formula & case & method & remark & result \\
\hline
Ni segregant at the Ti-terminated Ir(111)/TiN(111) coincidence interface & interfacial solute density of one atom per 1.02 nm², 16:13 surface cells in coincidence at 13.9°, TiN side strained by 0.8% and 0.8% & DFT (PBEsol) & the same calculation in r2SCAN missed its lab check; an idealized interface, with no sites tried inside the TiN; the conductor would break within itself first & change in ideal work of separation per segregant atom, Rice-Wang thermodynamic model, segregant on the Ir fracture surface (negative if embrittling) 0.04 eV \\
S at the metal/ceramic-type coincidence boundary joining Ir(111) to the Si-terminated (111) face of 3C-SiC & interfacial solute density of one atom per 0.77 nm², 4:3 surface cells in coincidence at 30°, SiC side strained by 1.9% and 1.9% & RPBE & the same calculation in r2SCAN missed its lab check; an idealized interface, with no sites tried inside the SiC; the conductor would break within itself first; includes a transfer of charge that parted faces wouldn't have & ΔW$_{sep}$ per solute atom (Rice-Wang), solute on the SiC fracture surface, negative for embrittlement -3.73 eV \\